Simulation summary

Within r2SCAN, the recoil ejection of Br from the surface of H/Si(111) (initially one H atop each surface Si) with 2.6 × 10¹⁴ cm⁻² of the H replaced by Br (PKA: outermost Br with 1 Br–Si bond to the surface, direction: outward normal, cell: 1.15 nm², temperature: 0 K) is found to have a pre-recoil Br–Si bond distance between the kicked species and the surface of 2.25 Å and an atoms-in-molecules (AIM) charge on the kicked Br before the impulse of -0.66 e. the gas-phase dissociative ionization e⁻ + SnMe(CF3) → SnMe + CF3⁺ + 2 e⁻ was studied in PBE0-D3(BJ)//ωB97X-D3(BJ) (remark: not checked against measurements), where its thermodynamic energy threshold E_thr at 0 K equals 11.41 eV. aqueous-phase [Ni(CH4N2O)(H2O)5]2+ (octahedral, triplet, ligand bound by 1 carbonyl O; ligand, in any protonation state: urea) was studied in ωB97M-V/SMD//B3LYP-D4 with 12 explicit outer waters (remark: a structure keeps a stray imaginary mode), where its Σq_IAO(outer H2O) equals 0.44 e. Within r2SCAN with semicore states, an O atom (bonded to 4 In at 2.14 to 2.40 Å) in amorphous InGaO_x (In/Ga = 3/1) (defect-free, melt-quenched sample 4) (remark: such values missed their lab check; a learned potential made the glass) is found to have an oxygen-17 quadrupolar coupling C_Q of 3.37 MHz. The reaction O-Hf(NEtMe)3* + glycol → O-Hf(NEtMe)2(OCH2CH2OH)* + HNEtMe (co-reactant's ligand exchange; following O-H* + Hf(NEtMe)4 → O-Hf(NEtMe)3* + HNEtMe; the grafted Hf is bonded to one O and one OH of the surface) on hydroxylated α-cristobalite SiO2(101) with 4.9 single silanols per nm² (surface supercell of 1.63 nm²) was studied in transition-state theory on HSE06-D3(BJ)//r2SCAN+rVV10 (remark: r2SCAN+rVV10 missed its lab check on barriers), where its log10 k_ads→TS (k in s⁻¹) at 100 °C equals 9.6, its log10 k_ads→TS (k in s⁻¹) at 200 °C equals 10.2, its log10 k_ads→TS (k in s⁻¹) at 300 °C equals 10.6 and its log10 k_ads→TS (k in s⁻¹) at 400 °C equals 10.8. B on Si's site next to interstitial H in beta-Si3N4 (space group P63/m) (charge -1, spin 1/2, about C1 symmetry, nucleus: Si with 4 N at 1.73 to 1.76 Å, 2.63 Å from the atom with the most spin) was studied in DD-PBE0 on HSE06 geometries (remark: this charge is never the stable one; the isotropic part lacks core polarization), where its Si-29 contact hyperfine constant equals -2.67 MHz and its b(²⁹Si) (A∥ = a + 2b) equals -0.41 MHz. Within PBEsol on rescaled r2SCAN geometries, carbon trapped by the scandium vacancy in cubic Al3Sc (space group Pm-3m) (C coordinated by 4 Al and 1 Sc) (remark: not checked against measurements; a site further from the vacancy may bind it more) is found to have an Eb of interstitial C to the vacancy (no ZPE, Eb > 0 for attraction) of -0.20 eV and a zero-point-corrected vacancy binding energy E_bind of interstitial C (ZPE from r2SCAN, positive when binding is favorable) of -0.19 eV. Within LDA on r2SCAN+rVV10 geometries, an orthorhombic (Pca2_1) Hf0.5Zr0.5O2(001) ferroelectric capacitor with Ti-terminated TiN(111) electrodes at zero bias (8 cation planes thick, ordered alloy, rock-salt TiN strained to fit the film, abrupt single-domain model, polarization counted from cubic fluorite, polarized from bottom to top, with one O vacancy between cation planes 3 and 4 from the bottom, on a site that is fourfold in the bulk, one per 79 Å², neutral cell) (remark: not checked against measurements; the film became distorted at an interface) is found to have an energy of vacancy formation (uncorrected, O2 reservoir at 0 K) of 6.60 eV. Within RPBE + defect scattering theory, substitutional Os (Os_{Cu}) in cubic Cu (space group Fm-3m) is found to have a specific residual resistivity (dilute limit) of 11.6 μΩ cm per at.%. The reaction [C4H9S]* + CoCp(CO)2 → C5H5* + [C4H9S]Co(CO)2 (CoCp(CO)2 = dicarbonyl(cyclopentadienyl)cobalt) at a full inhibitor layer of butanethiol (bound by BuSH → C4H9S* + ½ H2; 5.7 per nm²) on bare Ru(0001) (1.57 nm² cell, gas at 10 Pa) was studied in transition-state theory on optB88-vdW//r2SCAN+rVV10 (remark: not checked against measurements; a higher saddle may lie on the way; an inhibitor lifts off the surface, over an unknown barrier; from a constrained structure, not a true saddle; includes a rearrangement of the surface; other bonds change too; the products lie above the transition state; the top may be a constrained point on the way into the layer; with estimated vibrations), where its Arrhenius Ea of the reaction from the adsorbed state at 250 °C equals 2.23 eV, its log10(k/s⁻¹) from the adsorbed state at 250 °C equals -9.9 and its log10 γ (γ = reaction probability per collision) at 250 °C equals -25.7. wurtzite AlN with B on 2.08% of the cation sites (stress-free, one quasi-random Al47BN48 cell, single domain) was studied in PBEsol (remark: the same calculation in r2SCAN+rVV10 missed its lab check), where its 33 component of the piezoelectric strain tensor d equals 5.9 pm/V, its 31 component of the piezoelectric strain tensor d equals -2.4 pm/V, its 15 component of the piezoelectric strain tensor d equals -2.9 pm/V and its d33,f (clamped film, along c) equals 4.40 pm/V. Within r2SCAN+rVV10, wurtzite-structure AlN containing 4.17 at.% gallium and 4.17 at.% yttrium relative to total cations (relaxed lattice parameters and positions (zero stress), one Al44Ga2Y2N48 SQS, no configurational averaging) is found to have a c-axis longitudinal acoustic velocity with piezoelectric stiffening of 10.46 km s⁻¹. the transition state in the aqueous cleavage of the In-O bond of In(OH)F(H2O)-OIn(OH)2(H2O) (a cluster model of In2O3) by OH⁻ (3 further explicit waters, etchant at 1 mol/L, hydrolysis; at this point: In-O breaks) was studied in ωB97M-V/SMD//B3LYP-D4, where its In–O(leaving group) Wiberg bond index equals 0.08, its partial charge on the central In from IAO population analysis equals 1.60 e and its leaving O atom charge (IAO) equals -0.91 e. The reaction MoO2Cl2 → MoCl* + O* + O* + Cl* (in which further bonds part too) on clean W(110) (10 Pa gas pressure, 1.13 nm² cell) was studied in transition-state theory on rev-vdW-DF2//r2SCAN+rVV10 (remark: this method missed its lab check on sticking probabilities; a higher saddle may lie on the way; a lower path may exist; other bonds change too; the adsorbed molecule has a nearly broken bond; with estimated vibrations), where its log10(k/s⁻¹) from the adsorbed state at 250 °C equals 10.2. Within HSE06-D3(BJ), the band of the symmetric Si-C stretch of CH3 bonded to Si (mixed with the skeletal bend at Al bonded to six O; one mode per cell) at the reacting site after the step O-H* + SiMe3Cl → O-SiMe3* + HCl on hydroxyl-covered (0001) face of alpha-Al2O3 with 15.3 bridged OH groups/nm² (simulation cell of 1.4 nm²) (remark: such values missed their lab check in r2SCAN+rVV10; the product may have lower forms; less sure, as it couples to atoms that were held) is found to have a wave number (harmonic) of 649 cm-1. Within rev-vdW-DF2//r2SCAN+rVV10, the reaction HBr(g) → Br(surface) + 1/2 H2(g) on initially bare Si0.5Ge0.5(100), with buckled dimers (p(2×2)), after adsorbing 4.9 Br per nm² (cell area 1.23 nm²) (remark: r2SCAN+rVV10 missed its lab check on metals; one random arrangement of the alloy) is found to have a mean differential reaction energy over the range from zero to this coverage of -1.52 eV. Within r2SCAN+rVV10, one Cs atom on suspended graphene bearing a triple-vacancy defect (at the site where it adsorbs) is found to have a QTAIM charge of Cs of 0.88 e, a Hirshfeld spin moment of Cs of 0.04 Bohr magnetons, a total spin magnetic moment of 1 Bohr magnetons and a shortest cesium–carbon distance of 3.10 Å. the gas-phase dissociative ionization e⁻ + AlCl(NMe3) → Al(NMe3)⁺ + Cl + 2 e⁻ was studied in r2SCAN-D4//ωB97X-D3(BJ) (remark: not checked against measurements), where its thermodynamic energy threshold E_thr at 0 K equals 9.92 eV. Ta(HCl)(NH2)Cl2(ads) on nitrogen-terminated ε-TaN(10-11) was studied in rev-vdW-DF2 (remark: this method missed its lab check; some starts fell apart, so it may be short-lived), where its formation energy ΔEf with respect to solid tantalum and gaseous HCl, NH3 and H2 equals -5.47 eV. Within LDA, (Ta, N) co-substituted perovskite CaTiO3 (1 Ta on Ti sites and 1 N on O sites per 8 formula units) (minimum-energy configuration among those sampled, fully optimized, P1 symmetry, a ≤ b ≤ c in pseudocubic notation) (remark: not checked against measurements) is found to have a lattice parameter a of 3.770 Å, a unit cell parameter b of 3.783 Å, a unit cell parameter c of 3.802 Å, a V/Z of 54.21 Å³, an average cation–anion–cation bond angle between linked octahedra of 152.5 ° and a maximum deviation of the cell angles from 90° of 1.3 °. Within scalar-relativistic PBE0, a single gas-phase pair of neutral Ne and Sc atoms (head-on impact, CM-frame energies, lowest electronic state obtained) (remark: not checked against measurements) is found to have a r_min at 1 eV of 1.924 Å, a r_min at 3 eV of 1.642 Å, a r_min at 10 eV of 1.371 Å, a r_min at 30 eV of 1.116 Å, a r_min at 100 eV of 0.811 Å and a r_min at 300 eV of 0.590 Å. Within transition-state theory on r2SCAN-D4//PBE0-D3(BJ), the gas-phase reaction MoCp2H2 + NH3 → MoCp2H(NH2) + H2 (remark: not checked against measurements; the barrier from the reactants' complex may be much higher) is found to have a log10 of the pseudo-first-order rate constant in s⁻¹ at 100 Pa of co-reactant and 200 °C of -23.1, a log10 of the pseudo-first-order rate constant in s⁻¹ at 100 Pa of co-reactant and 300 °C of -18.5 and a log10 of the pseudo-first-order rate constant in s⁻¹ at 100 Pa of co-reactant and 400 °C of -15.2. the gas-phase reaction SnH3(OH) → SnH3 + OH was studied in a collision-limit estimate on ωB97M(2)//PBE0-D3(BJ) (remark: not checked against measurements), where its log10 of the upper limit to the high-pressure-limit rate constant (s⁻¹) at 200 °C equals -25.1, its log10 of the upper limit to the high-pressure-limit rate constant (s⁻¹) at 300 °C equals -17.8 and its log10 of the upper limit to the high-pressure-limit rate constant (s⁻¹) at 400 °C equals -12.6. A Sc–H defect pair (Sc_{Zr}–H_{i}) in baddeleyite (ZrO2) (charge 0, C1 symmetry, local vibrational mode: the highest of 3, mainly a stretch of O-H) was studied in HSE06 at r2SCAN's lattice (remark: rough, as the stretch pulls hard on its neighbours), where its wave number within the harmonic approximation equals 3475 cm-1.